crystal & symmetry & system & method & remark & lowest optical phonon at the zone centre (negative if imaginary) [cm⁻¹] \\
\hline
NbCr2C2 & R-3m & - & MACE-MPA-0 (machine-learned potential) & - & 167.0 \\
BaRh$_3$B$_2$ & P6/mmm & - & GGA-PBEsol & - & 84.31 \\
CaZr2SeO8 & Cmmm & on the lattice of CaZr2TeO8 & GGA-PBEsol & - & 81.47 \\
SbS & P$\bar{3}$m1 & - & HSE06+D3(BJ) & - & 19.56 \\
VAu & P4/nmm & - & N12 & doubtful & 101.8 \\
ScTiZr$_6$Cu$_4$ & I4mm & (001) in-plane biaxial strain of +2.4%, no out-of-plane cell relaxation & GGA-PBEsol & - & 64.08 \\
ZnIn$_3$SbTe$_4$ & P1 & with the lattice vectors of ZnIn$_3$AsTe$_4$ & GGA-PBEsol & - & 51.01 \\
ScPb & Cmcm & - & r²SCAN & - & 38.74 \\
TiTe$_2$ & Fd$\bar{3}$m & - & HSE & - & 71.25 \\
Cu$_2$HgPbS$_4$ & I$\bar{4}$2m & pressure: 3 GPa & SevenNet-0 (machine-learned potential) & - & 34.37 \\
Ti$_3$InB & Pm$\bar{3}$m & - & DFT-LDA & - & 153.1 \\
chalcopyrite AgGaTe$_2$ & - & +2.4% [100]/[001] shear strain & HSE & - & 33.15 \\